| compound | space group | case | functional | remark | result |
|---|---|---|---|---|---|
| MoSi₂ | I4/mmm | freestanding NW (wire axis ∥ [001], D = 0.44 nm), 9 atoms/cell, cell formula Mo₃Si₆ | RPBE on rescaled r2SCAN geometries | partly reconstructed from the ideal cut | maximum atomic magnetic moment 0.40 μ_B; lowest signed atom-resolved magnetic moment (positive along the largest moment) -0.01 μ_B; summed site magnetic moments Σm_i per 9-atom cell 0.73 μ_B |
| Co | P63/mmc | cleavage through a sheet of Zr on Co sites in the (0001) plane, 4.78 Zr per nm² or 1 per 4 primitive cells of the plane, neutral cell, cut between atomic planes 1.98 Å apart | GGA-PBEsol | - | maximum atomic moment m_max at a rigid cleavage opening of 0.25 Å 1.68 μ_B; maximum atomic moment m_max at a rigid cleavage opening of 0.45 Å 1.74 μ_B; maximum atomic moment m_max at a rigid cleavage opening of 0.58 Å 1.76 μ_B; maximum atomic moment m_max at a rigid cleavage opening of 0.65 Å 1.77 μ_B; maximum atomic moment m_max at a rigid cleavage opening of 0.9 Å 1.80 μ_B; maximum atomic moment m_max at a rigid cleavage opening of 1.4 Å 1.81 μ_B |
| Ru | P63/mmc | free-standing 0.94 nm diameter [2-1-10] nanowire, 14 atoms per repeat | PBEsol on rescaled r2SCAN geometries | functionals differ widely on its moments; its moments gain little, and may vanish with more k-points | maximum atomic magnetic moment 0.00 μ_B |
| WSi₂ | I4/mmm | freestanding NW (wire axis ∥ [110], D = 1.26 nm), 42 atoms/cell, cell formula W₁₄Si₂₈ | r²SCAN | magnetic here, unlike the bulk, perhaps spuriously; functionals differ widely on its moments; its moments gain little, and may vanish with more k-points | maximum atomic magnetic moment 0.68 μ_B; lowest signed atom-resolved magnetic moment (positive along the largest moment) -0.02 μ_B; summed site magnetic moments Σm_i per 42-atom cell 1.22 μ_B |